Simulation summary

CsO8PdRu2 (space group C2/m) / DFT-HSE06 / max. abs. magnetic moment per Ru atom (within atomic spheres): 0.67 Bohr magnetons / max. abs. magnetic moment per Pd atom (within atomic spheres): 0.53 Bohr magnetons / max. abs. magnetic moment per O atom (within atomic spheres): 0.23 Bohr magnetons
Br8CsFe2Pd (space group P1) / DFT-HSE06 / max. abs. magnetic moment per Fe atom (within atomic spheres): 3.88 Bohr magnetons / max. abs. magnetic moment per Pd atom (within atomic spheres): 1.09 Bohr magnetons / max. abs. magnetic moment per Br atom (within atomic spheres): 0.14 Bohr magnetons
BaCu2(AsO4)2 (space group P21/c) / DFT-HSE06 / max. abs. magnetic moment per Cu atom (within atomic spheres): 0.77 Bohr magnetons
AgF6PdTl2 (space group I4/m) / DFT-HSE06 / max. abs. magnetic moment per Pd atom (within atomic spheres): 0.72 Bohr magnetons
CsUNb2O8 (space group P-3m1) / DFT-HSE06 / max. abs. magnetic moment per U atom (within atomic spheres): 0.89 Bohr magnetons
Mn2Ge2O7 (space group C2/m) / DFT-HSE06 / max. abs. magnetic moment per Mn atom (within atomic spheres): 3.41 Bohr magnetons
Cl6TiTl3 (space group P2_1/c) / DFT-HSE06 / max. abs. magnetic moment per Ti atom (within atomic spheres): 0.82 Bohr magnetons
CeCr2CsO8 (space group C2/m) / DFT-HSE06 / max. abs. magnetic moment per Ce atom (within atomic spheres): 0.94 Bohr magnetons